Simulation summary

## CoSi2 (Fm-3m), cleavage through a sheet of Sc on Co sites in the (111) plane, fluorite-type structure, 2.05 Sc per nm² or 1 per 4 primitive cells of the plane, neutral cell, cut between atomic planes 1.53 Å apart, with Si outermost on both sides
PBEsol on rescaled r2SCAN geometries results
remark: not checked against measurements
change in work of separation per Sc solute atom vs. the undoped crystal, without surface relaxation: -1.19 eV
ideal cleavage strength (rigid separation, estimated at the opening where the r2SCAN stress peaks): 27.0 GPa
relative change in peak traction compared with the pure crystal, estimated at the r2SCAN peak opening: -7.6 %

## GaN (P6₃mc), brittle cleavage along a (101̄0) sheet of Sc solutes occupying Ga lattice sites, wurtzite phase, Sc areal density 1.51 nm⁻², i.e. 1 per 4 in-plane primitive cells, no net charge, cleavage between atomic layers separated by 1.84 Å, mixed Ga/N termination on each side
PBEsol on rescaled r2SCAN geometries results
remark: not checked against measurements
change in work of separation per Sc solute atom vs. the undoped crystal, without surface relaxation: -0.45 eV
ideal cleavage strength (rigid separation, estimated at the opening where the r2SCAN stress peaks): 34.7 GPa
relative change in peak traction compared with the pure crystal, estimated at the r2SCAN peak opening: -3.9 %